C15H13ClO4 [P-1] by r2SCAN+rVV10 shifted to the HSE06 gap -> refractive index at long wavelengths 1.81, electronic permittivity 3.26, refractive index at 589 nm 1.88, birefringence at long wavelengths 0.435, birefringence at 589 nm 0.561, Abbe number 12
ScCu2As2 [P-3m1] by DFT-r2SCAN -> bulk modulus 102 GPa
RbCuPaSe3 [Cmcm] by r2SCAN+rVV10 shifted to the HSE06 gap -> refractive index at 589 nm (along a) 2.62, refractive index at 589 nm (along b) 2.30, refractive index at 589 nm (along c) 2.68
Ca2Ir3InGa4 [P-4m2] by DFT-r2SCAN -> absorption of a small sphere in water (400 to 700 nm) 20 μm²/μm³, absorption of a small sphere in water (700 to 1350 nm) 4.5 μm²/μm³
Y3In5 [Cmmm] by DFT-r2SCAN -> states at the Fermi level per eV per atom of its element (Y 4d) 0.64, states at the Fermi level per eV per atom of its element (In 5s) 0.056, states at the Fermi level per eV per atom of its element (In 5p) 0.25
CsTlCo2Cl8 [P-1] by r2SCAN+U+rVV10 -> formation energy -1.07 eV per atom
LiCa2HgF8 [P-1] by DFT-r2SCAN -> net magnetic moment 0.08 μB per atom
NaMgAs [P4/nmm] by DFT-HSE06 -> calculated band gap 1.78 eV